DFT results

According to DFT-PBE, the (10-10) surface of Cd6Te5Se (P31m, #157) (d_slab = 13.9 Å) has a surface energy σ of 0.17 J/m2.
According to DFT-r2SCAN, a neutral Se monovacancy in MgPbSeTe (R3m, #160) (supercell size: 28 atoms) has a maximum change in position of a host atom of 0.403 angstrom.
According to revPBE+D3(BJ), the (1 0 0) surface of InGa2N3 (Cmc2_1, #36) (d_slab = 14.9 Å) has an electron affinity χ of 4.71 eV.
At the DFT-PBEsol level, the (11-20) surface of silver bismuth sulfide (AgBiS2) (R-3m, #166) (d_slab = 6.2 Å) shows a mean nearest-neighbour distance of 2.433 angstrom, a film thickness measured between the outermost atomic centers of 3.878 angstrom and a shortest interatomic distance d_min of 2.326 angstrom.
According to DFT-r2SCAN, the (100) surface of rutile VO2 (P42/mnm) (9.1 Å film) has a surface energy σ of 0.75 J/m2.
At the DFT-PBE level, the (1 0 0) surface of ordered PtGe0.5Si0.5 (Pmn2_1, #31) (d_slab = 3.6 Å) shows a work function of 4.90 eV.
At the HSE06@PBE level, a (110)-oriented slab of BeSnP2 (about 10 Å thick, orientation given in the ordered crystal's axes, with arsenic in place of the outermost phosphorus) shows an electron affinity χ of 4.39 eV.
At the DFT-PBE level, AlGaCuO4 (Cm, #8) shows a density ρ of 4.993 g/cm3, a mean nearest-neighbour distance of 1.915 angstrom and an average distance from Al to its 6 nearest neighbors of 2.025 angstrom.
At the PBE+D3(BJ) level, ordered Sn0.25Ge0.75S2 (I-42m, #121) (remark: doubtful) shows a low-frequency dielectric constant of 10.1.
At the PBE+D3(BJ) level, ordered Hf0.2Ti0.8Se2 (P-3m1, #164) shows a D(E) averaged from about 0.4 eV below to about 0.4 eV above EF of 0.298 states/eV per atom.
At the DFT-PBEsol level, a (001) film of CoFe (about 8 Å thick ({110} on the underlying cubic axes), with Mn for the outermost Fe) shows a D(E) averaged from about 0.2 eV below to about 0.2 eV above EF of 0.906 states/eV per atom, an electron spin polarization in an energy window around EF of -25.95 % and a maximum local spin moment of 3.143 μB.
At the SevenNet-l3i5+D3(BJ) (machine-learned potential) level, a Se substitutional on Br (8-fold site) in LuScO2Br2 (P4mm, #99) (1 of 8 replaced) shows a substitutional energy of 2.06 eV.
According to vdW-DF, a Ga substitutional on Ge in Mg2TiGeO6 (R3, #146) (1 of 4 replaced) has a computed maximum gap around the Fermi energy of 3.293 eV and a computed energy of the lowest unoccupied state relative to the highest occupied state of 0.000 eV.
According to DFT-PBE, the (0 0 1) surface of rock-salt indium nitride (Fm-3m, #225) (d_slab = 9.3 Å) (remark: doubtful: it includes the strain energy of another functional's geometry) has a surface energy σ of 0.68 J/m2.
According to DFT-PBE, the (11-20) surface of ordered Ba0.5Ca0.5F2 (R-3m, #166) (d_slab = 8.4 Å) has an IP of 6.46 eV.
At the DFT-PBEsol level, Ge3Si3N8 (P-6) shows a unit-cell edge length a of 7.837 angstrom and a c-axis length of 2.996 angstrom.
At the SevenNet-l3i5 (machine-learned potential) level, SrMgHfTiO6 (Pmm2, #25) (remark: doubtful: the cell and its end members may not have kept one structure) shows an energy relative to the composition-weighted average of Sr2HfTiO6 and Mg2HfTiO6 in their P4mm forms of -3.876 meV/atom.
According to DFT-r2SCAN, the (10-10) surface of CsTaTe3 (P6_3/mmc, #194) (d_slab = 6.9 Å) has a computed band gap Eg of 0.00 eV.
According to r2SCAN+D3(BJ), ordered Al0.25Ga0.75As (Cm, #8) has a computed band gap Eg of 0.87 eV. Measurements on Al0.25Ga0.75As (alloy, F-43m) find a band gap of 1.81 eV (film, 300 K, direct, reflectivity).
According to DFT (LDA), the (10-10) surface of Fe2Ni (P-3m1, #164) (d_slab = 13.5 Å) (remark: doubtful) has a D(E) averaged from about 0.2 eV below to about 0.2 eV above EF of 1.353 states/eV per atom, an electron spin polarization in an energy window around EF of -22.08 % and a maximum local spin moment of 2.583 μB.
According to DFT-PBEsol, a Cu substitutional on Zn (site 3 of 3) in CdZnSSe (P3m1, #156) (1 of 9 replaced) has a substitutional energy of 1.52 eV.
At the DFT-PBEsol level, the (11-20) surface of ordered Ge2.5Si0.5C (P3m1, #156) (d_slab = 3.6 Å) shows a mean nearest-neighbour distance of 2.047 angstrom, a film thickness measured between the outermost atomic centers of 2.948 angstrom and a shortest interatomic distance d_min of 1.846 angstrom.
At the r2SCAN+rVV10 level, a freestanding sheet of rhombohedral chromium(III) chloride (layer count 2) shows a mean nearest-neighbour distance of 2.344 angstrom, a separation of the outermost nuclei along the surface normal of 8.440 angstrom and a mean layer spacing of 5.768 angstrom.
According to DFT (LDA), the (1 0 0) surface of ordered Ni2Ge0.5Si0.5 (Pmn2_1, #31) (d_slab = 7.5 Å) has a work function of 5.03 eV.